When VAlO<sub>3</sub> (Pnma, No. 62) is calculated with r2SCAN+U, the ΔH<sub>f</sub> is -2.87 eV atom⁻¹.

When Ti<sub>2</sub>TlCl<sub>6</sub> (C2/m, No. 12) is calculated with r2SCAN+U+rVV10, the ΔH<sub>f</sub> is -1.72 eV atom⁻¹.

We ran r2SCAN on TiHfPb<sub>2</sub>O<sub>6</sub> (I4mm, No. 107) and found that its ΔH<sub>f</sub> is -2.64 eV atom⁻¹.

When Cu<sub>3</sub>K<sub>2</sub>RbSb<sub>2</sub> (R-3m, No. 166) is calculated with r2SCAN+rVV10, the ΔH<sub>f</sub> is -0.28 eV atom⁻¹.

We ran r2SCAN on Na3AlP3O9N (P213) and found that its ΔH<sub>f</sub> is -2.45 eV atom⁻¹.

We ran r2SCAN+rVV10 on LaErTe3 (Cmcm) and found that its ΔH<sub>f</sub> is -1.77 eV atom⁻¹.

We ran r2SCAN on Ir<sub>7</sub>Ru (Fm-3m, No. 225) and found that its ΔH<sub>f</sub> is -0.03 eV atom⁻¹.

We ran r2SCAN on SnZn<sub>4</sub>Ca<sub>2</sub>Ge<sub>3</sub> (P-4m2, No. 115) and found that its ΔH<sub>f</sub> is -0.35 eV atom⁻¹.

We ran r2SCAN+U on CaNiSi4O10 (P2) and found that its ΔH<sub>f</sub> is -2.91 eV atom⁻¹.

We ran r2SCAN on IrAgLi<sub>2</sub>F<sub>8</sub> (Cmmm, No. 65) and found that its ΔH<sub>f</sub> is -2.10 eV atom⁻¹.

We ran r2SCAN on Ti3TaCo4 (R-3m) and found that its ΔH<sub>f</sub> is -0.34 eV atom⁻¹.

We ran r2SCAN on Zr<sub>3</sub>Hf<sub>6</sub>N (Cmc2<sub>1</sub>, No. 36) and found that its ΔH<sub>f</sub> is -0.42 eV atom⁻¹.

We ran r2SCAN on AlCo<sub>3</sub>Fe<sub>5</sub>Nb<sub>3</sub> (P3m1, No. 156) and found that its ΔH<sub>f</sub> is -0.09 eV atom⁻¹.

When YPdIn4 (Cmcm) is calculated with r2SCAN, the ΔH<sub>f</sub> is -0.54 eV atom⁻¹.

We ran r2SCAN+rVV10 on Tl<sub>6</sub>SCl<sub>4</sub> (P4/mnc, No. 128) and found that its ΔH<sub>f</sub> is -1.00 eV atom⁻¹. Measurements on Tl6SCl4 (phase not stated) find a formation enthalpy of -928.1 kJ/mol (298 K, EMF).

When SbO<sub>2</sub>F (Cc, No. 9) is calculated with r2SCAN, the ΔH<sub>f</sub> is -1.70 eV atom⁻¹.

We ran r2SCAN+rVV10 on BaEuHgTe3 (Cmcm) and found that its ΔH<sub>f</sub> is -1.41 eV atom⁻¹.

We ran r2SCAN+U on Np<sub>2</sub>InF<sub>8</sub> (C2/m, No. 12) and found that its ΔH<sub>f</sub> is -3.63 eV atom⁻¹.

When Ac<sub>3</sub>LaRb<sub>4</sub>S<sub>8</sub> (R-3m, No. 166) is calculated with r2SCAN+rVV10, the ΔH<sub>f</sub> is -2.18 eV atom⁻¹.

We ran r2SCAN on Ga<sub>3</sub>CuSr (Cmcm, No. 63) and found that its ΔH<sub>f</sub> is -0.43 eV atom⁻¹.

When GaMnV (I4mm, No. 107) is calculated with r2SCAN, the ΔH<sub>f</sub> is -0.31 eV atom⁻¹.

When C8H5F3O2 (P21/c) is calculated with r2SCAN+rVV10, the ΔH<sub>f</sub> is -0.64 eV atom⁻¹.

When PdGeTeS<sub>2</sub> (C2/m, No. 12) is calculated with r2SCAN+rVV10, the ΔH<sub>f</sub> is -0.33 eV atom⁻¹.

We ran r2SCAN on PdAgO<sub>2</sub> (Pmna, No. 53) and found that its ΔH<sub>f</sub> is -0.39 eV atom⁻¹.